Calculated properties

compound	symmetry	theory	remark	result
CaTlO<sub>6</sub>I	P312	r²SCAN	doubtful	hole effective mass (harmonic mean over directions) 4.458 mₑ
GeSi<sub>6</sub>C<sub>7</sub>	I-4m2	rev-vdW-DF2	-	hole effective mass (harmonic mean over directions) 0.503 mₑ
AgGaCl3Br	P1	HISS	doubtful	hole effective mass (harmonic mean over directions) 5.027 mₑ
BaTiNb<sub>2</sub>O<sub>8</sub>	P-3m1	GGA-PBEsol	doubtful	hole effective mass (harmonic mean over directions) 3.632 mₑ
AuC4N3	Ima2	GAM	-	hole effective mass (harmonic mean over directions) 1.932 mₑ
Cs4KRb3Te4	P-43m, cubic	GGA-PBEsol	doubtful	hole effective mass (harmonic mean over directions) 1.929 mₑ
Li<sub>2</sub>Al<sub>2</sub>SSe<sub>3</sub>	C2	GGA-PBEsol	-	hole effective mass (harmonic mean over directions) 0.595 mₑ; Hill shear modulus 18.06 GPa; Young's modulus E in the Hill approximation 47.29 GPa; ν (Hill average) 0.309; longitudinal acoustic velocity (polycrystalline average) 4.534 km s⁻¹
Cd<sub>3</sub>ZnTeS<sub>3</sub>	Pmm2	r²SCAN	doubtful	hole effective mass (harmonic mean over directions) 0.308 mₑ